DFT results

According to rev-vdW-DF2, SiFCH₃ on Si-terminated C54-TiSi₂(111) has a smallest bond length between Si of the adsorbate and Ti of the surface of 2.53 angstrom, a shortest bond from adsorbate Si to surface Si of 2.57 angstrom, a r(C–H) within the adsorbate of 1.10 angstrom, a r(C–Si) within the adsorbate of 1.88 angstrom and a r(Si–F) within the adsorbate of 1.63 angstrom.